Simulation summary

According to RPBE//r2SCAN+rVV10, a neutral P atom on Si's site in H-covered Si(001)-2×1, strained by +3.0% in its plane (2.51 nm² cell) (remark: r2SCAN+rVV10 missed its lab check) has a segregation energy from the ninth atomic layer to the top atomic layer (negative if favourable) of -0.03 eV, a segregation energy from the ninth atomic layer to the second atomic layer (negative if favourable) of -0.13 eV, a segregation energy from the ninth atomic layer to the third atomic layer (between the dimer rows) (negative if favourable) of 0.21 eV, a segregation energy from the ninth atomic layer to the third atomic layer (under a dimer row) (negative if favourable) of -0.26 eV, a segregation energy from the ninth atomic layer to the fourth atomic layer (between the dimer rows) (negative if favourable) of 0.12 eV and a segregation energy from the ninth atomic layer to the fourth atomic layer (under a dimer row) (negative if favourable) of -0.17 eV. According to r2SCAN, Zr on La's site in hexagonal La2O3 (P-3m1) (net spin 1 μB at charge 0 and 0 μB at charge -1) (remark: such barriers missed their lab check, and real ones can be far lower) has a classical capture barrier from the configuration-coordinate curves (electron capture at charge 0) of 0.07 eV. According to HSE06 on r2SCAN geometries, an O atom (bonded to 1 Ga and 2 Zn; 2.90 Å from the defect) at an O vacancy (charge 0; the missing O was bonded to 2 In and 2 Zn; nearest metals In at 1.4 Å, Zn at 1.8 Å, Zn at 2.6 Å, In at 2.6 Å and Zn at 3.1 Å) in amorphous multicomponent oxide with In, Ga and Zn cations in a mole ratio of 5:1:3 (remark: such values missed their lab check; a learned potential made the glass) has a quadrupole coupling C_Q of ¹⁷O of 4.98 MHz. At the scalar-relativistic MP2 level, an isolated pair of neutral In and Os atoms (lowest electronic state found, relative to the separate atoms) (remark: not checked against measurements; lacks spin-orbit coupling, which matters here; less sure, as one determinant describes the pair poorly) shows an interaction energy (1.5 Å apart) of 32.88 eV and an interaction energy (2 Å apart) of 1.712 eV. According to r2SCAN+rVV10, an In atom occupying a Sb lattice site in rhombohedral Sb₂Te₃ (R3̄m) has a Bader charge of the In atom (defect charge 0) of 0.83 e. According to r2SCAN with HSE06 band edges, a W interstitial in 4H-SiC (P6₃mc) (with the pure elements as reservoirs) (remark: a lower state may be missing; not checked against measurements) has a formation energy with Fermi level in mid gap of 9.75 eV and a most stable charge with Fermi level in mid gap of 1 e. According to PBEsol, Ru at the Rh(111)/TiN(111) coincidence interface with Ti-terminated TiN (one solute atom per 1.00 nm², matched at 16:13 surface cells, rotated by 13.9°, TiN strained by -0.4% and -0.4%) (remark: the same calculation in r2SCAN missed its lab check; an idealized interface, with no sites tried inside the TiN; the conductor would break within itself first) has a Rice-Wang change in the work of separation per solute atom (negative if embrittling) (solute on the Rh fracture surface) of -0.18 eV. According to LC-ωPBE-D3(BJ)/SMD//B3LYP-D4, the aqueous reaction HF + [BF2(OH)(OSiH3)]⁻ → [BF3(OH)]⁻ + SiH3(OH) (undissociated molecules at 1 mol/L in pure water, no explicit solvent) (remark: ωB97M-V favors borates' fluorination far too much, to judge by measurements; the continuum hydrates HF too weakly; continuum solvation is poor at so high a charge) has a Gibbs energy of reaction at 25 °C of -46.0 kJ/mol. According to LDA, wurtzite AlN with La on 33.3% of the cation sites (stress-free, one quasi-random Al32La16N48 cell) (remark: the same calculation in r2SCAN+rVV10 missed its lab check) has an electromechanical coupling kt² of 4.6 %. At the PBEsol ΔSCF on r2SCAN+rVV10 geometries level, a surface O atom (bonded to 2 Ga, and to B of the adsorbate; 0.3 Å below the adsorbate-free surface's top heavy atom) beside intact adsorbed BF3 on bare amorphous InGaZnO4 (coverage 0.86 per nm²) (remark: its lab check passed, but had no case like this; one small patch, and a learned potential made the glass) shows a core-level O 1s binding energy (from the vacuum level of the adsorbate-free surface, calibrated to one measured line) of 537.85 eV and a core-level O 1s binding-energy shift (relative to the substrate's own line) of 1.76 eV. At the r2SCAN+rVV10 level, initially bare Si0.5Ge0.5(100), with buckled dimers (p(2×2)), after adsorbing 16.3 F per nm² (1.23 nm² cell) (remark: a rebuilt layer, which a real surface needn't reach; one random arrangement of the alloy) shows a mean Bader charge (added F bonded to 1 Si) of -0.86 e and a mean F-Si bond length (added F bonded to 1 Si) of 1.581 Å. According to r2SCAN+rVV10, the reaction MoO2Cl2 → MoO2Cl* + Cl* on clean Ir(111) surface (1.02 nm² cell) (remark: this method missed its lab check on barriers; a higher saddle may lie on the way) has a transition-state energy (relative to the separated reactants) of -2.41 eV and a largest barrier from a minimum on the path itself of 0.04 eV. According to PBE0-D3(BJ)//ωB97X-D3(BJ), gaseous CoO(CO)3 (remark: the doublet is spin-contaminated, so the true gap may be twice this) has an energy of the doublet relative to the quartet of 6.0 kJ/mol. At the r2SCAN ΔSCF on r2SCAN+rVV10 geometries level, a C atom (in CH3; bonded to 3 H, and to Ga of the surface) of reacted SiMe3(NMe2) (split into C4H12NSi (on Ga and N) and CH3 (on Ga)) on bare GaN(10-10) (coverage 1.01 per nm²) (remark: not checked against measurements; other products may be lower) shows a core-level C 1s binding-energy shift (relative to C bonded to 3 H and Si in gaseous SiMe3(NMe2)) of -1.02 eV, an initial-state part of the C 1s shift (relative to C bonded to 3 H and Si in gaseous SiMe3(NMe2)) of 0.75 eV and a final-state (screening) part of the C 1s shift (relative to C bonded to 3 H and Si in gaseous SiMe3(NMe2)) of -1.77 eV. At the RPBE//rev-vdW-DF2 level, the reaction MoO2(CH3)Cl* → MoO2Cl* + CH3* on Mo(110) (remark: the barrier may be too low, as DFT didn't follow the whole path) shows an activation barrier from the adsorbed reactant of 0.42 eV. At the B3LYP-D4/C-PCM with no outer waters level, the SnCl₃(OH)²⁻ ion in water solution (seesaw, singlet) shows a shortest bond length from Sn to Cl of 2.620 Å, a longest bond length from Sn to Cl of 2.971 Å and a bond length from Sn to hydroxide of 2.112 Å.